Computed values

hexagonal RbCsSc2S4 (P-6m2) by DSH => calculated Eg^dir 4.321 eV
cubic BaSrLuAsO6 (F-43m) by DD-PBE0 => calculated Eg^dir 5.953 eV
tetragonal CaTaNO2 (P4mm) by SevenNet-l3i5 (machine-learned potential) => formation enthalpy -2.31 eV atom⁻¹
triclinic In5GaAl2O12 (P1) by PET-OMAD-S (machine-learned potential) => cell volume per atom 11.5 Å3/atom
cubic IrPd3 (Pm-3m) by r²SCAN-L => formation enthalpy 0.13 eV atom⁻¹
cubic K2NaBi (F-43m) by LDA => cell volume per atom 32.1 Å3/atom
rhombohedral Ni2PtAg3Bi6 (R-3), (0001) biaxial strain, ε = -1% by PBEsol (remark: without LO-TO splitting) => highest-frequency Γ mode without LO–TO splitting 166 cm-1
tetragonal LiCa2SbO (P4/mmm) by r2SCAN => cell volume per atom 19.9 Å3/atom
tetragonal MgIn2Se4 (I-42m), (110) biaxial strain, ε = -0.8% by PBEsol => elastic strain energy 0.757 meV per atom, mean in-plane stress σ∥ (positive = tensile) -0.554 GPa
monoclinic Ca4Pd4ZnHg (C2/m) by HSE06 => mean density of states in a window of roughly ±0.2 eV centred on EF 0.333 states/eV per atom
Nb3WS8 (R3m) by r²SCAN+D3(BJ) => crystal density 5.248 g/cm^3, average nearest-neighbor distance ⟨dNN⟩ 2.429 angstrom, a-axis length 6.588 angstrom, cell parameter along the c axis 18.16 angstrom, W-site bond length averaged over the 6 nearest neighbours 2.420 angstrom
cubic Na2Rh (Fm-3m) by r²SCAN+SOC => mean density of states in a window of roughly ±0.2 eV centred on EF 1.383 states/eV per atom, highest spin moment of any atom 1.027 μB, largest single-atom μ_orb (magnitude) 0.235 μB
rhombohedral La3Se2SF3 (R32), using the Y3Se2SF3 cell parameters by PBEsol (remark: doubtful) => low-frequency dielectric constant 14.8
tetragonal V2Ru3 (I4/mmm) by PBEsol (remark: without LO-TO splitting) => highest-frequency Γ mode without LO–TO splitting 307 cm-1
YZnSi (I41md) by HSE06 => lowest optical-branch frequency at the BZ center (negative for an imaginary mode) 99.01 cm-1
orthorhombic NbV2MoB4 (Amm2) by PET-MAD-S 1.6 (machine-learned potential) => lowest optical-branch frequency at the BZ center (negative for an imaginary mode) 203.4 cm-1